{"compound": "MoTaSe₄", "space_group": "C2/m", "method": "r²SCAN+rVV10", "crystallographic density Dx [g/cc]": 7.652, "mean nearest-neighbor separation [Å]": 2.566, "lattice constant a [Å]": 14.02, "unit cell dimension b [Å]": 3.419, "lattice parameter c [Å]": 5.914, "conventional-cell β [deg]": 114.8}
{"compound": "K2Cu3Br5", "space_group": "C2/m", "method": "SevenNet-l3i5+D3(BJ) (machine-learned potential)", "mean atomic volume [A^3/atom]": 24.4}
{"compound": "Ta₃SnGe₅", "space_group": "C2", "method": "PBEsol", "E_f [eV/atom]": -0.23}
{"compound": "PNO₂F₆", "space_group": "C2/m", "system": "at 0.5 gigapascals", "method": "HSE06+D3", "mean atomic volume [A^3/atom]": 11.8}
{"compound": "Sc3BiO7", "space_group": "Cmcm", "system": "on the lattice of Y3BiO7", "method": "PBEsol", "remark": "doubtful", "orientationally averaged effective hole mass (harmonic average) [m_e]": 1.599}
{"compound": "MgV₂O₅", "space_group": "Cmcm", "system": "at 9 gigapascals", "method": "HSE06", "total magnetic moment per atom [μ_B/atom]": 0.25}
{"compound": "CsRbPtH4", "space_group": "I-4m2", "system": "-1% uniaxial strain along [100]", "method": "optB88-vdW", "mean atomic volume [A^3/atom]": 22.0}
{"compound": "MnFe₅Ga₆", "space_group": "Immm", "method": "PBEsol", "remark": "not the ground state", "density of states within about 0.4 eV of the Fermi energy [states/eV per atom]": 0.939, "electron spin polarization in an energy window around EF [%]": -62.60, "largest local spin magnetic moment μ_spin [μB]": 2.454}
{"compound": "ordered SnS₀.₇₅Te₀.₂₅", "space_group": "Cmmm", "system": "at 4 gigapascals", "method": "SG4", "mean atomic volume [A^3/atom]": 23.6}
{"compound": "Al₂LiAgO₄", "space_group": "P6̄m2", "method": "RPA@r²SCAN", "E_f [eV/atom]": -2.52}
{"compound": "In4NSb3", "space_group": "R3m", "system": "at 1.5 GPa", "method": "r2SCAN", "mean atomic volume [A^3/atom]": 29.2}
{"compound": "ordered ZnSe₀.₂₅Te₀.₅S₀.₂₅", "space_group": "Cm", "system": "+1.6% [001] uniaxial strain, lateral dimensions fixed", "method": "SG4", "CBM effective mass [m_e]": 0.11}
{"compound": "W2SnTe4Se2", "space_group": "P3m1", "method": "HSE06", "remark": "doubtful: it includes the strain energy of another functional's geometry", "E_f [eV/atom]": -0.09}
{"compound": "Sn₂Ge₅Se₃Te₄", "space_group": "Cm", "system": "under biaxial strain of +3% in the (100) plane, other dimensions fixed", "method": "vdW-DF-cx", "calculated direct band gap [eV]": 0.284}
{"compound": "BaSc₂SnO₆", "space_group": "P4/mmm", "method": "MACE-MPA-0 (machine-learned potential)", "mean atomic volume [A^3/atom]": 14.1}
{"compound": "NaAs3O4Br2", "space_group": "Amm2", "method": "r2SCAN", "orientationally averaged effective hole mass (harmonic average) [m_e]": 0.991}
{"compound": "ordered Hg₀.₂₅Zn₀.₇₅Se₀.₇₅Te₀.₂₅", "space_group": "P3m1", "method": "TASK", "orientationally averaged effective hole mass (harmonic average) [m_e]": 0.295}
{"compound": "CoNiCu", "space_group": "P3m1", "system": "at 8 gigapascals", "method": "EAM (force field)", "mean atomic volume [A^3/atom]": 10.8}
{"compound": "CdCu₂O₃", "space_group": "Cmmm", "method": "RPA@r²SCAN", "remark": "doubtful: it includes the strain energy of another functional's geometry", "E_f [eV/atom]": -0.74}
{"compound": "AgRhGeS₄", "space_group": "Imma", "method": "PBEsol", "CBM effective mass [m_e]": 0.43}
{"compound": "ordered Ga₀.₅Al₀.₅N", "space_group": "Cm", "method": "LDA", "orientationally averaged effective hole mass (harmonic average) [m_e]": 0.600}
{"compound": "La₂Li₃AlPb₄", "space_group": "P4̄m2", "method": "r2SCAN", "density of states within about 0.2 eV of the Fermi energy [states/eV per atom]": 0.098}
{"compound": "Cu₂ZnZrSe₄", "space_group": "I4̄2m", "method": "SevenNet-0 (machine-learned potential)", "frequency of the lowest Γ-point optical mode (negative values denote imaginary frequencies) [cm-1]": 28.78}
{"compound": "InGa₂Al₃As₆", "space_group": "P3m1", "method": "DD-r²SCANH", "calculated direct band gap [eV]": 1.429}